Compound & Functional & Fröhlich α (electrons) & Polaron binding energy for electrons [meV] & e⁻ polaron eff. mass [mₑ] & Valence-band Fröhlich constant & Binding energy E$_{pol}$ of a hole polaron [meV] & Hole polaron effective mass [mₑ] \\
\hline
orthorhombic inverse perovskite Sr$_{3}$SiO & r2SCAN+rVV10 and r2SCAN & 0.462 & 15 & 0.18 & 0.515 & 17 & 0.22 \\